Calculated properties

Compound; Case; Functional; Remark; Result
pristine Ru(0001); "reaction Hf(OtBu)4 → C16H35HfO4* + H* (by C-H scission; Hf(OtBu)4 = tetrakis(tert-butoxo)hafnium), surface cell area 1.57 nm²"; RPBE//r²SCAN+rVV10; not checked against measurements; energy change of reaction from isolated reactants to adsorbed products 2.12 eV
reaction Sc(CH3NC(CH3)NCH2)Cp2* → ScCp2* + CH3NC(CH3)NCH2* on Al/Sc-terminated Al3Sc(111); -; r²SCAN+rVV10//rev-vdW-DF2; this method puts whole depositions too far uphill; ΔrE for separately adsorbed species -0.48 eV
Zn2SiO4 in non-crystalline form; reaction Si-O + HF → Si-F + H-O of one molecule with one Si-O bond, average of 3 typical bonds; rev-vdW-DF2 on r²SCAN+rVV10 geometries; "the same calculation in r2SCAN+rVV10 missed its lab check on reaction energies; a learned potential made the glass; the search is unsure in glasses with a metal; many such bonds gave no path; at some sites the attacked bond doesn't fully break"; E(product) − E(empty glass) − E(free molecule) 0.04 eV
pristine W(110); "reaction HBpin → C6H12BO2* + H* (by C-H scission; HBpin = pinacolborane), surface cell area 1.13 nm²"; r²SCAN+rVV10; not checked against measurements; energy change of reaction from isolated reactants to adsorbed products -2.73 eV
surface decomposition of CH2C* to CHC* + H* on the Al termination of Al3Ti(110); -; r²SCAN+rVV10//rev-vdW-DF2; not checked against measurements; ΔrE for separately adsorbed species 0.50 eV
Ta2O5 in non-crystalline form; reaction Ta-O + NH3 → Ta-NH2 + H-O of one molecule with one Ta-O bond, attack at the Ta of one TaO5 unit, 1.92 Å bond picked for low final-state energy, leaving O shared by 2 Ta with a bridging angle of 153°; PBE0-D3(BJ) on r²SCAN+rVV10 geometries; "the same calculation in r2SCAN+rVV10 missed its lab check on reaction energies; a learned potential made the glass; other bonds change too; the search is unsure in glasses with a metal; the attacked bond doesn't fully break"; E(product) − E(empty glass) − E(free molecule) -0.68 eV
the reaction CHCHCHCHC* → CHCHCH* + CHC* on Si-terminated PtSi(011) (axes b < a < c); -; r²SCAN+rVV10//rev-vdW-DF2; "not checked against measurements; the surface itself rearranges"; ΔrE for separately adsorbed species 0.37 eV
P-doped amorphous SiO2 (PSG) with eight Si atoms for every P atom (simulation cell Si32P4O74); reaction Si-O + HBr → Si-Br + H-O of one molecule with one Si-O bond, lowest of all such bonds tested; r²SCAN on r²SCAN+rVV10 geometries; "the same calculation in r2SCAN+rVV10 missed its lab check on reaction energies; the glass is a bond-switching model"; E(product) − E(empty glass) − E(free molecule) 0.13 eV
CHCHCHCCH(ads) → CHCCH(ads) + C2H2(ads) on TaSi2(10-12) with Si termination; -; RPBE//rev-vdW-DF2; "not checked against measurements; the surface itself rearranges"; ΔrE for separately adsorbed species -0.15 eV
β-Si3N4(0001) with a NH2 coverage of 6.0 nm⁻² and a NH coverage of 6.0 nm⁻²; "etch step (*N)SiF3 + H2O(g) + H2O(g) → *NH + H2O(g) + SiF3(OH)(g) (H2O breaking the last Si-N back bond, with a second H2O as the proton's relay; once the site has reacted with 2 HF; the site also has a dative bond), 1.50 nm² supercell"; r²SCAN+rVV10; "not checked against measurements; other bonds change too; the by-product is still bonded; the reference surface relaxed to a lower form"; "energy of the adsorbed products relative to the separated reactants, before desorption -1.66 eV; energy to desorb both gaseous products 1.44 eV"
surface decomposition of HN(CH3)2* to N(CH3)2* + H* on the Si termination of Mo5Si3(110); -; rev-vdW-DF2; not checked against measurements; ΔrE for separately adsorbed species -0.77 eV
loss of one Br atom from adsorbed CH3Br to the Mo(110) surface, leaving CH3* and Br*; -; r²SCAN+rVV10//rev-vdW-DF2; not checked against measurements; ΔrE for separately adsorbed species -2.67 eV
otherwise H-passivated GaN(0001) slab with the 2×2 N-adatom structure; reaction CH3* + H* → CH4(g) (recombinative desorption) at an adatom and the nearest rest atom (N-CH3 and Ga-H), 1.05 nm² supercell; r²SCAN+rVV10; not checked against measurements; "reaction energy with products at infinite separation 1.94 eV; ΔEr to the adsorbed product state, prior to desorption 1.57 eV; energy of desorption of the gaseous product 0.37 eV"
hydrogenated amorphous silicon nitride (SiN:H) with 20% H (modelled as Si44N62H26); reaction Si-H + HBr → Si-Br + H2 of one molecule with one Si-H bond, at one 1.48 Å bond picked for a low product, with the attacked Si bonded to 1 H and 3 N, and the leaving H to 1 Si; PBE0-D3(BJ) on r²SCAN+rVV10 geometries; "the same calculation in r2SCAN+rVV10 missed its lab check on reaction energies; the glass is a bond-switching model"; E(reacted glass) + E(gas-phase by-product) − E(pristine glass) − E(gas-phase reactant) -1.22 eV
surface decomposition of CH3I* to CH3* + I* on the Si termination of Mo3Si(110); -; optB88-vdW//rev-vdW-DF2; not checked against measurements; ΔrE for separately adsorbed species -1.17 eV
OH-terminated amorphous SiO2 (4.1 OH nm⁻²); "reaction [C6H4N3]* + HfCp(NMe2)3 → NMe2* + [C6H4N3]Hf(C5H5)(NMe2)2 (HfCp(NMe2)3 = (cyclopentadienyl)tris(dimethylamido)hafnium) at a full inhibitor layer of benzotriazole (bound by benzotriazole + OH* → C6H4N3* + H2O; 2.1 per nm²), surface cell area 1.45 nm²"; r²SCAN+rVV10; "not checked against measurements; one patch of a glass that a learned potential made; the slab has a lower form"; energy change of reaction from isolated reactants to adsorbed products -1.43 eV
loss of one H atom from adsorbed CHCH2CHC to the Rh(211) surface, leaving CCH2CHC* and H*; -; RPBE//rev-vdW-DF2; not checked against measurements; ΔrE for separately adsorbed species -0.20 eV
the reaction AlH(CH3)2Cl* → AlH(CH3)2* + Cl* on Al-terminated θ-CuAl2(001); -; r²SCAN+rVV10//rev-vdW-DF2; "this method puts whole depositions too far uphill; an adsorbate has partly split"; ΔrE for separately adsorbed species 0.12 eV
ZrSiO4 in non-crystalline form; reaction Si-O + H2O → Si-OH + H-O of one molecule with one Si-O bond, attack on Si in one SiO4 unit, breaking a representative 1.58 Å bond to the O that bridges 1 Si and 1 Zr at 140°; PBE0-D3(BJ) on r²SCAN+rVV10 geometries; "the same calculation in r2SCAN+rVV10 missed its lab check on reaction energies; a learned potential made the glass; other bonds change too; the search is unsure in glasses with a metal; the attacked bond doesn't fully break"; E(product) − E(empty glass) − E(free molecule) 0.51 eV
reaction CH3C(CH2)CH2* → tmm* + H* on Si-terminated tetragonal WSi2(112); tmm: trimethylenemethane; rev-vdW-DF2; not checked against measurements; ΔrE for separately adsorbed species -0.21 eV
Si(100)-(2×1), with one OH and one H on each dimer, and every OH on the same side of the row; reaction Si-H* + SiMe3(NMe2) → Si-SiMe3* + HNMe2 (SiMe3(NMe2) = (dimethylamino)trimethylsilane), 1.18 nm² cell; rev-vdW-DF2//r²SCAN+rVV10; not checked against measurements; "energy change of reaction from isolated reactants to adsorbed products -0.24 eV; ΔE_rxn (separated reactants → separated products) 0.04 eV; energy required to desorb the gaseous product 0.29 eV"
loss of one H atom from adsorbed CH3CH2CH3 to the Ni(111) surface, leaving CH3CH2CH2* and H*; -; RPBE//rev-vdW-DF2; not checked against measurements; ΔrE for separately adsorbed species 0.66 eV
Cu(111) with a terrace Br density of 1.1 per nm²; etch step *CuBr + *Br → CuBr2(g) (the Cu is an adatom, and takes Br from the terrace), 0.88 nm² supercell; RPBE//r²SCAN+rVV10; "not checked against measurements; the open-shell product is less sure"; "ΔE_rxn (to separated products) 1.66 eV; ΔE_des of the gaseous product 1.80 eV"
the reaction Ir(cod)* → Ir(cyclo[CH2CH2CHCHCH2CHCHCH])* + H* on Al/Ir-terminated IrAl(110); cod: 1,5-cyclooctadiene; optB88-vdW//rev-vdW-DF2; this method puts whole depositions too far uphill; ΔrE for separately adsorbed species 0.21 eV
Ir(111) with 3.9 F per nm² on its terrace; etch step *IrF + *F → IrF2(g) (the Ir is an adatom, and takes F from the terrace), 1.02 nm² cell; r²SCAN+rVV10; "not checked against measurements; the open-shell product is less sure"; "ΔE_rxn (to separated products) 4.40 eV; negative of the adsorption energy of the gaseous product in its most stable adsorbed form found 3.88 eV"
scission of CH2CH* into CH2C* and H* on the (100) face of the δ phase of Ni2Si terminated by Ni (axes b < a < c); -; r²SCAN+rVV10//rev-vdW-DF2; not checked against measurements; ΔrE for separately adsorbed species 0.27 eV
TiN(100) (clean surface); "reaction [C2H6N]* + Ru(chd)(CO)3 → [C2H6N]Ru(chd)(CO)2* + CO (Ru(chd)(CO)3 = tricarbonyl(1,3-cyclohexadiene)ruthenium) at a full inhibitor layer of bis(dimethylamino)dimethylsilane (bound by SiMe2(NMe2)2 → SiC4H12N* + C2H6N*; 1.1 per nm²), less one molecule per cell,, surface cell area 1.78 nm²"; optB88-vdW//r²SCAN+rVV10; not checked against measurements; "energy change of reaction from isolated reactants to adsorbed products 0.57 eV; ΔE_rxn (separated reactants → separated products) 0.75 eV"
CH3CH* → CH2CH* + H* step on ruthenium/silicon-terminated CsCl-type RuSi(110); -; optB88-vdW//rev-vdW-DF2; not checked against measurements; ΔrE for separately adsorbed species -0.10 eV
OH-terminated amorphous HfO2 (6.7 OH nm⁻²); "reaction C5H13O2Si* + H2O → C5H14O3Si + H* at a full inhibitor layer of trimethoxy(propyl)silane (bound by Si(nPr)(OMe)3 + H* → SiC5H13O2* + CH4O; 2.5 per nm²), surface cell area 1.19 nm²"; r²SCAN+rVV10; "this method missed its lab check on layers' densities and losses; one patch of a glass that a learned potential made"; "energy change of reaction from isolated reactants to adsorbed products -0.22 eV; ΔE_rxn (separated reactants → separated products) 1.14 eV; energy required to desorb the gaseous product 1.36 eV"
CH3NH2(ads) → CH3(ads) + NH2(ads) on NiSi2(111) with Si termination; -; optB88-vdW//rev-vdW-DF2; not checked against measurements; ΔrE for separately adsorbed species -1.05 eV
amorphous Al2O3 with 7.2 OH per nm²; "reaction [C6H4N3]* + Mo(CO)6 → [C6H4N3]Mo(CO)5* + CO at a full inhibitor layer of benzotriazole (bound by benzotriazole + OH* → C6H4N3* + H2O; 3.6 per nm²), less one molecule per cell,, 1.11 nm² cell"; r²SCAN+rVV10; "not checked against measurements; one patch of a glass that a learned potential made; the slab has a lower form"; "energy change of reaction from isolated reactants to adsorbed products -0.18 eV; ΔE_rxn (separated reactants → separated products) 0.00 eV"
elementary step NHCH2CH2N* → NCH2CH2N* + H* at the Al/Ni-terminated (110) surface of NiAl; -; r²SCAN+rVV10//rev-vdW-DF2; not checked against measurements; ΔrE for separately adsorbed species -0.11 eV